Simulation summary

crystal; symmetry; case; experimental value; method; remark; result
ilmenite-type magnesium metagermanate; #148; neutral vacant Mg site, simulation box of 40 atoms; -; DFT-PBEsol; -; "mean radial displacement of the defect's first coordination shell (positive outward) 0.088 Å; largest atomic shift in the host crystal 0.116 Å"
Ti2AlGaO6; R3; -; -; SCAN; -; "mean density of states in a window of roughly ±0.4 eV centred on EF 0.474 states/eV per atom; spin polarisation of the electronic states near the Fermi level 99.82 %; largest local spin magnetic moment μ_spin 0.910 μB"
ZnSiAs2; R3m; Sb substituting for Zn, 1 in 7; -; DFT-r2SCAN; -; mean density of states in a window of roughly ±0.4 eV centred on EF 0.220 states/eV per atom
Lu3GaO6; R-3; -; -; DFT-HSE06; -; "calculated largest energy gap near the Fermi level 5.634 eV; calculated HOMO-LUMO gap 5.634 eV"
BiRb₃; #194; -; -; WC; doubtful; mean density of states in a window of roughly ±0.2 eV centred on EF 0.068 states/eV per atom
Ge₂NiPd; #31; -; -; optB88-vdW; doubtful: it includes the strain energy of another functional's geometry; formation energy -0.32 eV per atom
C₂SiW; #115; -; -; DFT (LDA); -; mean density of states in a window of roughly ±0.4 eV centred on EF 0.617 states/eV per atom
cubic perovskite F₃MgRb; #221; -; -; DFT-PBE; -; static εr 6.7
NbS₄Sc; #10; -; -; rev-vdW-DF2; -; mean density of states in a window of roughly ±0.2 eV centred on EF 0.142 states/eV per atom
SSeZn₂; #156; (112̄0)-oriented surface, 5.8 Å thick film; -; HSE06@PBE; -; ionization potential 6.77 eV
Al₄AuPd; #166; (112̄0)-oriented surface, 8.5 Å thick film; -; PW91; doubtful: it includes the strain energy of another functional's geometry; specific surface energy 1.19 J/m^2
γ-copper(I) bromide; #216; (110)-oriented surface, 11.9 Å thick film; bulk CuBr (γ, F-43m): band gap = 2.91 eV (298 K, direct); DFT-PBEsol; -; calculated energy band gap 1.23 eV
HfPtSi2; Pmc21; (010) surface, 6.8 Å film; -; DFT (LDA); doubtful: it includes the strain energy of another functional's geometry; specific surface energy 2.92 J/m^2
LiNaNbO₆Ta; #146; -; -; DFT-PBEsol; doubtful; effective mass of electrons 2.20 mₑ
OZr₃; #182; neutral O self-interstitial, oxygen-rich, 24 atoms/cell; -; DFT-PBE; -; formation energy E_f -5.26 eV
HfN₆Ti₄Zr; #5; -; -; MACE-MPA-0 (machine-learned potential); -; "isotropic aggregate VS 4.275 km s⁻¹; Debye temperature ΘD from the average sound velocity 647.9 K"
AlCuNi; #156; (112̄0)-oriented surface, 8.0 Å thick film; -; DFT-r2SCAN; doubtful: it includes the strain energy of another functional's geometry; specific surface energy 1.77 J/m^2
gallium(II) sulfide (GaS); #187; two-dimensional crystal, 3L; -; PBE+D3(BJ); -; "average nearest-neighbor distance ⟨dNN⟩ 2.356 Å; thickness d from the bottommost to the topmost atom 20.06 Å; average layer spacing d_avg 7.697 Å"
NiPdSi₂; #4; (001)-oriented surface, 13.9 Å thick film; -; DFT-PBE; -; electron work function 4.70 eV
SSe₃W₂; #156; -; -; PBE0@PBE; -; "calculated largest energy gap near the Fermi level 2.066 eV; calculated HOMO-LUMO gap 2.066 eV"
Sc4SeS5; -; neutral S vacancy (site 3 of 5) in a sheet, 30-atom cell, from the pure elements; -; SevenNet-l3i5 (machine-learned potential); -; formation energy E_f 1.54 eV
CNNb₄; #11; (010)-oriented surface, 4.7 Å thick film; -; DFT-r2SCAN; -; electron work function 3.51 eV
PtSi₃Sm; #107; -; -; DFT-PBE; -; magnetic moment per atom 1.12 μB/atom
InN₅Sc₄; #12; -; -; DFT-HSE06; -; calculated energy band gap 1.79 eV
Mo4S3Te5; Pm; neutral Mo interstitial, 24-atom cell; -; DFT (LDA); doubtful: the moment doesn't fit the electron count, so bands are partly filled on this k-mesh; "net spin magnetic moment per cell 1.692 μB; largest local spin magnetic moment μ_spin 1.092 μB"
Mo2CoS4; C2/m; (100) surface, 11.3 Å film; -; RPBE; -; electron work function 3.23 eV
Ti2PtPdSi2; Pmn21; -; -; DFT-r2SCAN; -; volume 14.7 A^3/atom
AlGa₂O₆Sc; #146; -; -; LAK; doubtful: it includes the strain energy of another functional's geometry; formation energy -2.85 eV per atom
TaW; #65; -; -; DFT-r2SCAN; -; volume 16.9 A^3/atom
Al₄AsP₃; #38; neutral Al-on-As antisite defect, supercell size: 32 atoms, reference: pure elements; -; DFT-PBEsol; doubtful: it includes the strain energy of another functional's geometry; formation energy E_f 3.82 eV
Al₃InN₆Sc₂; #8; -; -; DFT-HSE06; -; "calculated largest energy gap near the Fermi level 2.999 eV; calculated HOMO-LUMO gap 2.999 eV"
CdLiPt₃Zn₃; #115; -; -; WC; -; mean density of states in a window of roughly ±0.4 eV centred on EF 0.322 states/eV per atom